Calculated properties

| compound | system | functional | remark | result |
|---|---|---|---|---|
| one sulfur atom incorporated substitutionally on the silicon sublattice of TiSi$_{2}$ (C54 phase) 4.6 Å below the Si/Ti-terminated (131) surface | axes a < b < c | r2SCAN+rVV10 on rescaled rev-vdW-DF2 geometries | the same calculation in rev-vdW-DF2 missed its lab check on pure metals | substitutional formation energy E$_{f}$ (μ_S from gaseous H$_{2}$S minus H$_{2}$, μ_Si from bulk solid Si) -0.25 eV |
| Ag on one top-plane Si site of the Si-terminated hexagonal MoSi$_{2}$(10$\bar{1}$1) surface | - | r2SCAN+rVV10 on rescaled rev-vdW-DF2 geometries | the same calculation in rev-vdW-DF2 missed its lab check on pure metals | E$_{f}$(Ag_Si) with respect to solid Ag and Si 1.16 eV; seg. energy (ref. like site at depth 4.5 Å, negative favors this site) -1.55 eV |
| TiN(100) with one N at 4.3 Å depth replaced by Si | - | RPBE on rescaled rev-vdW-DF2 geometries | the same calculation in rev-vdW-DF2 missed its lab check on pure metals; run without spin, though it may be magnetic | substitution energy of Si for N, Si from solid Si, N returned to gaseous NH$_{3}$ minus 3/2 H$_{2}$ 5.22 eV |
| Ir_Ni defect at a site 2.0 Å under the (111) surface of ferromagnetically ordered Ni | - | r2SCAN+rVV10 on rescaled rev-vdW-DF2 geometries | the same calculation in rev-vdW-DF2 missed its lab check on pure metals | Ir-for-Ni substitutional energy E$_{subst}$ (reference states: pure solid Ir, pure ferromagnetic solid Ni) 0.16 eV; seg. energy (ref. like site at depth 4.0 Å, negative favors this site) 0.09 eV |
| single Zr dopant replacing a host atom 2.2 Å under the Ta(110) surface | - | r2SCAN+rVV10 on rescaled rev-vdW-DF2 geometries | the same calculation in rev-vdW-DF2 missed its lab check on pure metals | E$_{f}$(Zr_Ta) with respect to solid Zr and Ta 0.60 eV; seg. energy (ref. like site at depth 4.6 Å, negative favors this site) 0.03 eV |
| Nb in place of one Rh atom 2.2 Å below the Rh(111) surface | - | rev-vdW-DF2 | this method missed its lab check on pure metals | E$_{f}$(Nb_Rh) with respect to solid Nb and Rh -2.42 eV; seg. energy (ref. like site at depth 4.3 Å, negative favors this site) -0.55 eV |
| single Sc_Mo defect on a site 4.0 Å under the stepped (321) surface of Mo | - | rev-vdW-DF2 | this method missed its lab check on pure metals | E$_{f}$(Sc_Mo) with respect to solid Sc and Mo -0.18 eV |